Computed values

compound & case & method & quadrupole coupling eQVzz/h of ²⁷Al [MHz] & net spin on the atom (in its Voronoi cell) [electrons] \\
\hline
alpha-Al2O3 & F_O-V_O, charge 0, spin 1/2, about C1 symmetry, nucleus: Al with 3 O at 1.87 to 2.05 Å, with the most spin & DD-PBE0 on HSE06 geometries & -12.7 & 0.252 \\